Q: What does HSE06-D3(BJ)//r2SCAN+rVV10 give for the reaction SiH4(g) + Cl* → H* + SiH3Cl(g) (exchange with a surface group; the two bonds swap partners) at a surface Ge atom next to Si on Cl-terminated Si(001)-(2×1) (2.36 nm² supercell) (remark: not checked against measurements; other bonds change too)?
A: The energy barrier measured from the adsorbed state is 1.34 eV, the ΔETS with reactants at infinite separation as reference is 1.16 eV and the Ea,rev (from adsorbed products) is 1.36 eV.

Task: estimate the RPBE//r2SCAN+rVV10 result for the etch step (*Si)2(*SiH)Si(OH) + HF(g) + HF(g) → (*Si)(*SiH)SiF(OH) + *SiH + HF(g) (HF breaking the Si-Si back bond, with a second HF as the proton's relay) on silicon (100)-(2×1) whose dimers each hold one OH and one hydrogen, with all OH on the same side of the row (1.18 nm² supercell) (remark: r2SCAN+rVV10 missed its lab check on barriers).
Answer: energy barrier from the adsorbed state 1.72 eV, saddle-point energy relative to the separated reactants 0.96 eV and reverse activation barrier relative to the adsorbed products 1.32 eV

Q: What does RPBE//r2SCAN+rVV10 give for the etch step (*O)2SiF2 + HF(g) + iPrOH(g) → (*O)SiF3 + *OH + CH3(CH(CH3)(OH))(g) (HF breaking the Si-O back bond, with iPrOH as the proton's relay; once the site has reacted with 1 HF) on amorphous SiO2 surface with a coverage of 4.1 OH/nm² (attack on the 1.61 Å bond of the Si with pre-reaction bonds to F (1.57, 1.58 Å) and O (1.60, 1.61 Å), in a cell of 1.45 nm²) (remark: r2SCAN+rVV10 missed its lab check on barriers; one patch of a glass that a learned potential made; one site of one small amorphous model; the surface is metastable, as it has a lower form)?
A: The activation energy Ea with respect to the adsorbed reactant state is 0.81 eV, the saddle-point energy relative to the separated-reactant asymptote is 0.45 eV, the Ea,rev (from adsorbed products) is 0.81 eV and the ΔE_overall (maximum of later-state minus earlier-state energy, incl. desorption) is 0.81 eV.

Q: What does rev-vdW-DF2//r2SCAN+rVV10 give for the reaction TaCl5 → TaCl4* + Cl* on Ru (0001), bare (surface cell area 1.01 nm²) (remark: r2SCAN+rVV10 missed its lab check on barriers)?
A: The reaction barrier from the adsorbed state is 0.13 eV and the ΔE‡ relative to the separated reactants is -3.35 eV.

Task: estimate the r2SCAN+rVV10 result for the reaction N-H* + SiH3(NiPr2) → N-SiH2(NiPr2)* + H2 (SiH3(NiPr2) = (diisopropylamino)silane) on a-Si3N4 with an areal density of 4.3 per nm² for NH2 and 4.3 per nm² for NH (surface cell area 1.16 nm²) (remark: this method missed its lab check on barriers; a lower path may exist; its edge-sharing tetrahedra may be unusually reactive; one patch of a glass that a learned potential made; the slab has a lower form).
Answer: reaction barrier from the adsorbed state 1.32 eV and ΔE‡ relative to the separated reactants 0.64 eV

Q: What does rev-vdW-DF2//r2SCAN+rVV10 give for the etch step Cl2(g) → Cl (held as an anion, near the surface but with no covalent bond to it) + Cl (on the site's own Ge and its neighbour Ge), with the surface's Ge-Ge parted (the first reaction of Cl2 near the Ge-Ge back bond of (*Ge)2(*GeCl)GeCl) on dimer-reconstructed Ge(100)-(2×1) surface with each dimer atom capped by one Cl (1.28 nm² supercell) (remark: r2SCAN+rVV10 missed its lab check on barriers; another bond may react more easily; the saddle covers only part of the step)?
A: The energy barrier from the adsorbed state is 0.31 eV, the saddle-point energy relative to the separated reactants is 0.14 eV, the energy barrier for the back reaction is 0.33 eV and the effective activation energy Ea,eff (largest uphill climb from any state to a later one) is 0.31 eV.

Q: What does r2SCAN+rVV10 give for the reaction SiMe(NMe2)3 → SiMe(NMe2)2* + NMe2* (SiMe(NMe2)3 = tris(dimethylamino)(methyl)silane) on OH-terminated amorphous HfO2 (6.7 OH nm⁻²) (surface cell area 1.19 nm²) (remark: this method missed its lab check on barriers; one patch of a glass that a learned potential made)?
A: The reaction barrier from the adsorbed state is 1.51 eV and the ΔE‡ relative to the separated reactants is 0.26 eV.

Q: What does HSE06-D3(BJ)//r2SCAN+rVV10 give for the ligand transfer O* + BF3 → O-BF2* + F*, which hands F to a top In atom (originally bonded to 5 O) on pristine bixbyite In2O3(111) surface (1.78 nm² supercell) (remark: not checked against measurements; the ligand ends on another atom)?
A: The energy barrier from the adsorbed state is 0.54 eV, the saddle-point energy relative to the separated reactants is -1.35 eV and the energy barrier for the back reaction is 0.20 eV.